CsLiMnTe₂ (I4̄m2), (001) plane strained biaxially by -0.8% by HSE06 (remark: not the ground state; without LO-TO splitting) → highest Γ-point phonon frequency 310 cm^-1
NaICl₂ (C2/c) by PBEsol → Debye temperature (elastic) 146.5 K
CsHf₂N₃ (P3̄m1) by mBEEF → calculated minimum direct energy gap 2.184 eV
HfSnS4 (P3m1), +1.5% uniaxial strain along [1-100] by HSE06+D3 (remark: without LO-TO splitting) → highest Γ-point phonon frequency 365 cm^-1